formula & space group & system & method & remark & E$_f$ [eV] \\
\hline
ordered Sn$_{0.125}$Ge$_{0.875}$ & Pmm2 & neutral tin vacancy defect, Sn-rich environment, 32 atoms per supercell & PET-MAD-S 1.6 (machine-learned potential) & - & 2.30 \\
GeSiS2Se2 & C2 & neutral S-on-Se antisite, 30-atom cell, from the pure elements & PET-OMAD-S (machine-learned potential) & - & -0.27 \\
Hf3ZrO8 & I-42m & neutral H interstitial, 24-atom cell, from the pure elements & LDA & doubtful: it includes the strain energy of another functional's geometry & 2.20 \\
Ga$_2$Al$_2$N$_3$P & P3m1 & neutral phosphorus vacancy defect, 32-atom supercell, elemental reference states & PBE+D4 & doubtful: it includes the strain energy of another functional's geometry & 0.16 \\